Formula	Space group	System	Functional	Remark	Result
an O vacancy with added NH near the interface of amorphous HfO2 on amorphous In2O3	-	5.4 Å into the amorphous HfO2 from interface 1	HSE06	one site in one model; the passivant doesn't stay bonded at the defect; its depth differs with its charge; this method missed its lab check	14N isotropic hyperfine interaction at the main spin-bearing atom, charge state +5 16.9 MHz
an extra W atom in amorphous W36Si14N50	-	relaxed from the largest voids, mean over sites	r²SCAN	not checked against measurements; a learned potential made the glass; an estimate, as the glass settled further at some sites	dissolution energy relative to bulk W 0.55 eV
polar o-HfO₂ with 6.25% of the cations replaced by La and 1.56% of the O sites left vacant as compensation	-	ε = 0% (biaxial), (111) film, Hf₃₀La₂O₆₃ SQS supercell, uniform P reversal, spacer and polar layers trading places	HSE06 on r2SCAN+rVV10 geometries	another path to the same state is lower	calculated bandgap energy (at the transition state) 5.21 eV
[Cd(C₃H₄N₂)(H₂O)₅]^2+ + C₃H₄N₂ <=> [Cd(C₃H₄N₂)₂(H₂O)₄]^2+ + H₂O (aqueous)	-	ligand, in any protonation state: pyrazole	PBE0-D3(BJ)/SMD//B3LYP-D4 with no outer waters	the same calculation in ωB97M-V/SMD missed its lab check; the method's mean absolute error on like measurements is 10.0 log units	log stability constant (log₁₀ K) at 25 °C 2.1
amorphous In-Zn oxide (In:Zn = 5:1)	-	O atom (bonded to 3 In and 1 Zn; 2.95 Å from the defect) at an O vacancy holding two H (charge 0; as two H on metals; the missing O was bonded to 2 In and 1 Zn; nearest metals Zn at 2.0 Å, In at 2.2 Å, In at 2.5 Å, Zn at 2.7 Å and In at 3.5 Å)	HSE06 on r2SCAN geometries	such values missed their lab check; a learned potential made the glass; includes a lasting rearrangement of the glass	¹⁷O C_Q -3.34 MHz
Ti3SiC2	P63/mmc	Sc migration by the vacancy mechanism, on Si's site, paired with a vacancy of Si	r²SCAN	not checked against measurements; activation energies built on it missed their lab check	migration barrier within the (001) plane 1.02 eV; energy of the highest solute–vacancy exchange transition state above the lowest-energy solute–vacancy pair 1.02 eV
amorphous indium zinc oxide with an atomic In:Zn ratio of 2:1	-	O atom (bonded to 2 In and 2 Zn; 2.79 Å from the defect) at interstitial H (charge -1; as a hydroxyl; nearest metals Zn at 2.4 Å, In at 2.6 Å, In at 2.7 Å, Zn at 2.8 Å and In at 2.9 Å)	r²SCAN	not checked against measurements; a learned potential made the glass; it may ionize in a larger cell; metals trap two of the electrons, and in HSE06 such forms are almost never as stable as charge +1; includes a lasting rearrangement of the glass; without the cell's charged background, about 0.2 eV higher per unit of positive charge; with the core hole its sign may differ	O 1s binding energy shift in the initial-state approximation, relative to the O mean in the pristine film 0.34 eV; initial-state chemical shift of the O 1s XPS binding energy from the same atom's defect-free value 0.23 eV
WC	P6̄m2	WC-type phase, biaxial tension in (0001), ε_xx = ε_yy, σ_zz = 0, z normal to the plane	GGA-PBEsol	-	mean in-plane true stress σ_∥ (biaxial ε = 0.8%) 7.02 GPa; mean in-plane true stress σ_∥ (biaxial ε = 2%) 16.7 GPa; mean in-plane true stress σ_∥ (biaxial ε = 4%) 30.5 GPa; mean in-plane true stress σ_∥ (biaxial ε = 6%) 42.0 GPa; mean in-plane true stress σ_∥ (biaxial ε = 8%) 51.1 GPa; mean in-plane true stress σ_∥ (biaxial ε = 10%) 58.4 GPa
4H-SiC	-	beryllium–gallium defect pair (Be_{Si}–Ga_{Si}), 4H polytype, charge 0, spin 1/2, on the hexagonal site of Si and the hexagonal site of Si, about C1 symmetry, nucleus: Be with 3 C at 1.78 to 1.89 Å, part of the defect, 1.89 Å from the atom with the most spin	HSE06	not fully relaxed; probably depends on the cell's size	isotropic ⁹Be HFCC a_iso 1.36 MHz; ⁹Be anisotropic hyperfine parameter b (A∥ = a + 2b) -1.01 MHz; quadrupole interaction constant eQV_zz/h for ⁹Be 1.27 MHz; EFG asymmetry parameter η 0.69; N↑ − N↓ in the atom's Voronoi cell 0.032 electrons; s contribution to the site's PAW-sphere spin magnetisation -0.001 electrons
monoclinic HfO2	P21/c	Ca on Hf's site next to Sn on Hf's site, charge -1, spin 1/2, about C1 symmetry, nucleus: O with 1 Sn at 2.00 Å, 1 Hf at 2.09 Å, 1 O at 2.16 Å and 1 Ca at 2.44 Å, with the most spin	r2SCAN on HSE06 geometries	this charge is never the stable one	N↑ − N↓ in the atom's Voronoi cell 0.469 electrons
Zn₄SeS₃	P4̄3m	boron atom occupying a selenium lattice site, chemically ordered alloy	r2SCAN with HSE06 band edges	a charge may not be stable; such peaks were too low in GaN	peak photon energy emitted if electron capture by the 0 charge state is radiative 0.63 eV
TiN(111), with a full layer of O in the places of the next N, and H on one O in three	-	reaction O-H* + AlMe3 → O-AlMe2* + CH4 (first ligand exchange), 0.93 nm² cell	r2SCAN+rVV10	-	ZPE correction to the activation barrier, relative to the adsorbed state -0.11 eV; zero-point correction to E_TS, with the separated reactants as the zero of energy -0.09 eV; zero-point correction to E_ads before reaction 0.03 eV; zero-point energy correction to the reaction energy from the separated reactants to the separated products -0.02 eV
rock-salt MgO	-	sodium–vacancy defect pair (Na_{Mg}–V_{Mg}), charge +1, spin 2, about C2v symmetry, nucleus: Mg with 6 O at 2.00 to 2.23 Å, 4.7 Å from the atom with the most spin, mean of 2 alike	HSE06	the isotropic part lacks core polarization	²⁵Mg HFC principal component A_ii (smallest in magnitude) 1.06 MHz; ²⁵Mg A-tensor eigenvalue ranked second by absolute value 1.67 MHz; ²⁵Mg HFC principal component A_ii (largest in magnitude) 1.68 MHz
gaseous PtHI(PF3)3	-	-	ωB97X-D3(BJ)	-	electric dipole moment 2.70 D
β-ZrF4(100) with one added ZrF4 unit	-	ligand transfer F* + Zn(C2H5)2 → C2H5* + ZnF(C2H5), which hands C2H5 to the added Zr atom (originally bonded to 6 F), 1.54 nm² cell	transition-state theory on rev-vdW-DF2//r2SCAN+rVV10	r2SCAN+rVV10 missed its lab check on barriers; a lower path may exist; the products lie above the transition state	log10 of the kinetic constant in s⁻¹ for the adsorbed molecule passing over the barrier at 150 °C 8.2; log10 of the kinetic constant in s⁻¹ for the adsorbed molecule passing over the barrier at 250 °C 9.0; log10 of the kinetic constant in s⁻¹ for the adsorbed molecule passing over the barrier at 350 °C 9.5
GaP	F4̄3m	In substituting for Ga at the P core of a 90° Shockley partial, Burgers vector 1/6⟨112⟩, line along ⟨110⟩, glide plane (111), core structure: glide set, with the double-period reconstruction, one defect per 15.4 Å of line	HSE06 on r2SCAN geometries	the same calculation in r2SCAN missed its lab check in Si; the core shifts or is rebuilt, so it depends on the defects' spacing	defect–dislocation interaction energy at defect charge q = 0, with attraction counted as positive 0.33 eV
cyclo[CH(SiI₃)CHCHCHCH](ad) → C5H5(ad) + SiI₃(ad) reaction on the Si termination of HfSi(210) (unit cell with b < c < a)	-	-	RPBE//rev-vdW-DF2	it probably has a faster way to split; further bonds break past the saddle	activation energy (E_a) relative to the adsorbed reactant state 0.61 eV; energy of the activated complex relative to the reactant in the gas phase -0.01 eV
NbBr₅* → NbBr₄* + Br* on Si-terminated NbSi₂(101̄2) with 13.7 Si/nm² preadsorbed	-	lateral cell area: 1.53 nm²	optB88-vdW//rev-vdW-DF2	the same calculation in rev-vdW-DF2 missed its lab check on clean surfaces' barriers; the surface itself rearranges; the layer has a lower arrangement that the search missed; the barrier may be too high, as the path starts above the reactants' lowest state	activation energy (E_a) relative to the adsorbed reactant state 0.45 eV
otherwise clean (101̄0) surface of GaN subjected to +1.5% strain in the surface plane	-	reaction NH3(g) + CH3* → NH2* + CH4(g) (exchange with a surface group; the molecule's H atom bonds to the surface group's C atom, and the rest of the molecule stays on the surface) at a surface Ga atom, H adsorbed on a neighbouring N atom, 1.35 nm² slab cell	transition-state theory on r2SCAN+rVV10	not checked against measurements	decadic logarithm of the rate per available site in 1/s, from the gas phase over the barrier, at 1 Torr and 700 °C 2.2; decadic logarithm of the rate per available site in 1/s, from the gas phase over the barrier, at 1 Torr and 900 °C 2.2; decadic logarithm of the rate per available site in 1/s, from the gas phase over the barrier, at 1 Torr and 1100 °C 2.2; log10[k(700 °C)/s⁻¹], starting from the adsorbed state 5.5; log10[k(900 °C)/s⁻¹], starting from the adsorbed state 6.8; log10[k(1100 °C)/s⁻¹], starting from the adsorbed state 7.7
diamond cubic Si	Fd-3m	Zn on Si's site next to interstitial Ni, charge 0, spin 1, about C3v symmetry, nucleus: Si with 4 Si at 2.34 to 2.36 Å, 4.92 Å from the atom with the most spin, mean of 3 alike	r2SCAN on HSE06 geometries	the ground state is unsure; the isotropic part lacks core polarization	isotropic ²⁹Si hyperfine parameter A_iso -9.17 MHz; ²⁹Si anisotropic HFCC A_aniso (A∥ = A_iso + 2A_aniso) -1.95 MHz
GaSb	F4̄3m	stretched along [100] with all other stress components relaxed to a constant 2 GPa hydrostatic tension, stress and strain in excess of their hydrostatic values	r²SCAN	-	length of the most stretched Ga–Sb bond at 0% tensile strain 2.694 Å; length of the most stretched Ga–Sb bond at 1% tensile strain 2.699 Å; length of the most stretched Ga–Sb bond at 2.5% tensile strain 2.705 Å; length of the most stretched Ga–Sb bond at 5% tensile strain 2.719 Å; length of the most stretched Ga–Sb bond at 7.5% tensile strain 2.735 Å; length of the most stretched Ga–Sb bond at 10% tensile strain 2.752 Å
polar o-ZrO₂ with 3.12% of the cations replaced by Zn and 1.56% of the O sites left vacant as compensation	-	biaxially strained (-2%) (111) film, single Zr₃₁ZnO₆₃ SQS, coherent polarization reversal, O-crossing path through Pbcm (cation planes traversed)	LDA	not checked against measurements	energy barrier for polarization reversal 110.7 meV per formula unit; energy of the switched state referenced to the as-built state, dopants staying on the same sites -0.4 meV per formula unit; switched charge density along c divided by two (P_s) 64.0 μC/cm²
polar o-HfO₂ with 6.25% of the cations replaced by Ba and 3.12% of the O sites left vacant as compensation	-	(111) film, biaxial strain ε = +2%, one quasi-random cation arrangement in a Hf₃₀Ba₂O₆₂ cell	HSE06 on r2SCAN+rVV10 geometries	not checked against measurements	calculated bandgap energy (counting any defect levels) 5.54 eV
the gas-phase protolysis Ti(CH3CH(CH3)O)4 + CH3OH → Ti(CH3CH(CH3)O)3(CH3O) + CH3CH(CH3)OH	-	-	r2SCAN-D4//ωB97X-D3(BJ)	the same calculation in ωB97M-V missed its lab check on transition metals' reaction enthalpies	heat of reaction ΔH at 298 K 2.8 kJ mol⁻¹
Nb_n cluster (n = 5) on silylated α-cristobalite SiO₂(101) (OSiMe3 coverage 2.4 nm⁻², OH coverage 2.4 nm⁻²)	-	most stable isomer lying flat on the surface	r2SCAN+rVV10	may include a change of the surface itself; an atom lies within the surface; the program warned about an electronic state; the flat form isn't level	closest Nb···Nb contact within the cluster 2.32 Å; d_min to surface H 2.12 Å; total Bader charge of the cluster 1.82 e; Σm_Hirshfeld over the cluster atoms (spin only) 0.9 Bohr magnetons; E_adh (vs. isolated cluster at its as-adsorbed geometry, positive if bound) 2.83 eV
a-InGaZnO₄	-	Zn atom (bonded to 4 O; to 3 O without the defect; 3.34 Å from the defect) at an O vacancy (charge +2; the missing O was bonded to 4 Zn; nearest metals Zn at 2.3 Å, Zn at 2.4 Å, Zn at 2.4 Å, Zn at 3.3 Å and Zn at 3.4 Å)	LAK on r2SCAN geometries	such values missed their lab check; a learned potential made the glass	QCC C_Q for Zn-67 -32.9 MHz
gaseous CrCl3	-	name: chromium trichloride	binary-encounter-Bethe (BEB) theory on Hartree-Fock orbitals with an ωB97M-V threshold	not checked against measurements; its ionization threshold is unsure	k_ion (Maxwellian electrons, k_BT = 2 eV) 1.7e-16 m³/s; k_ion (Maxwellian electrons, k_BT = 3 eV) 1.8e-15 m³/s
excess Sb atom in non-crystalline La₂O₃	-	averaged over cells with only the lowest-energy site of each counted	r2SCAN+rVV10 on r2SCAN geometries	not checked against measurements; a learned potential made the glass; charge or spin leaves the guest in some cells; an electronic state is unsure; a charge between them is left out, as it didn't stay on the guest	E(5+/3+) - E_VBM 0.76 eV
decomposition Al(C₂H₅)₂* → Al(C₂H₅)* + C₂H₅* on CuAl(001) in its η2 phase (Al/Cu-terminated, axes b < c < a)	-	-	r2SCAN+rVV10//rev-vdW-DF2	the same calculation in rev-vdW-DF2 missed its lab check	activation energy (E_a) relative to the adsorbed reactant state 0.45 eV
a-InGaZnO (In:Ga:Zn = 5:1:6)	-	O atom (bonded to 2 In and 2 Zn; 3.53 Å from the defect) at an O vacancy holding two H (charge +2; as one H on metal and a hydroxyl; the missing O was bonded to 4 Zn; nearest metals Zn at 1.9 Å, Zn at 1.9 Å, Zn at 2.0 Å, Zn at 2.0 Å and Ga at 3.6 Å)	LAK on r2SCAN geometries	such values missed their lab check; a learned potential made the glass	¹⁷O C_Q -1.69 MHz
a-InGaZnO (In:Ga:Zn = 1:1:2)	-	Zn atom (bonded to 4 O; 3.48 Å from the defect) at an O vacancy holding one H (charge -1; as H on metal; the missing O was bonded to 1 Ga and 2 Zn; nearest metals Zn at 1.6 Å, Ga at 1.7 Å, Zn at 2.1 Å, Zn at 3.2 Å and Ga at 3.3 Å)	r²SCAN	not checked against measurements; a learned potential made the glass; it may ionize in a larger cell; metals trap two of the electrons, and in HSE06 such forms are almost never as stable as charge +1; without the cell's charged background, about 0.2 eV higher per unit of positive charge; with the core hole its sign may differ	Zn 1s binding energy shift in the initial-state approximation, relative to the Zn mean in the pristine film -0.20 eV; initial-state chemical shift of the Zn 1s XPS binding energy from the same atom's defect-free value 0.03 eV
CuInP₂Se₆ (monolayer, CuInP₂S₆-type)	-	at -2% biaxial strain, in a form with the mobile ion in the middle plane, moved towards the other metal, on the polar form's lattice	GGA-PBEsol	not checked against measurements	relative energy with respect to the polar structure 9.09 meV per 10-atom cell